Crystal  Case  Functional  Remark  Result
a free-standing (100) film of 6 cation layers cut from polar orthorhombic (Pca21) Hf0.5Zr0.5O2  polar axis c, Hf and Zr in alternate planes, 1×2 cell, bare, doped with 1 N for O and 1 F for O per 51 Å² cell, dopants in the second cation layer at the face with the lower vacuum level before doping  one-shot HSE06 on r2SCAN+rVV10 orbitals and geometries  not checked against measurements; the doped film is only metastable; the k-mesh can miss a band edge  ionisation energy (face with the higher vacuum level before doping) 8.36 eV; ionisation energy (face with the lower vacuum level before doping) 7.79 eV; electron affinity (face with the higher vacuum level before doping) 3.56 eV; electron affinity (face with the lower vacuum level before doping) 3.00 eV; calculated band gap (counting any surface states) 4.8 eV
slab model of the monoclinic ZrO<sub>2</sub> (-111) surface (P21/c, free-standing, 6 cation layers)  bare, doped with 1 Y for Zr and 1 interstitial H per 44 Å² cell, dopants in the middle layers  r2SCAN+rVV10  not checked against measurements; the k-mesh can miss a band edge  ionisation energy (face with the higher vacuum level) 6.84 eV; ionisation energy (face with the lower vacuum level) 6.70 eV; electron affinity (face with the higher vacuum level) 2.94 eV; electron affinity (face with the lower vacuum level) 2.80 eV; calculated band gap (counting any surface states) 3.9 eV